Q: What does LAK give for bcc calcium (r2SCAN structure) (remark: the lattice has imaginary phonons at 295 K in one or more functionals)?
A: The resistivity–mean free path product, constant-λ approximation is 10.7 ×10⁻¹⁶ Ω m².

Q: What does GGA-PBEsol give for epsilon-dititanium nitride in No. 136 (r2SCAN structure)?
A: The resistivity–mean free path product for transport along a, constant-λ approximation is 19.4 ×10⁻¹⁶ Ω m², the ρ₀λ product along c (constant mean free path approximation) is 7.54 ×10⁻¹⁶ Ω m² and the ρλ (constant λ, from direction-averaged σ) is 12.7 ×10⁻¹⁶ Ω m².

Q: What does r2SCAN+SOC give for Lu3Cu4Si4 in Immm (r2SCAN structure, axes a < b < c)?
A: The resistivity–mean free path product for transport along a, constant-λ approximation is 19.9 ×10⁻¹⁶ Ω m², the resistivity–mean free path product for transport along b, constant-λ approximation is 28.5 ×10⁻¹⁶ Ω m², the ρ₀λ product along c (constant mean free path approximation) is 46.2 ×10⁻¹⁶ Ω m² and the ρλ (constant λ, from direction-averaged σ) is 28.0 ×10⁻¹⁶ Ω m².

Q: What does RPBE give for HfNi2Si2 in No. 139 (remark: not checked against measurements)?
A: The resistivity–mean free path product for transport along a, constant-λ approximation is 12.3 ×10⁻¹⁶ Ω m², the ρ₀λ product along c (constant mean free path approximation) is 7.39 ×10⁻¹⁶ Ω m² and the ρλ averaged over directions at constant λ is 10.0 ×10⁻¹⁶ Ω m².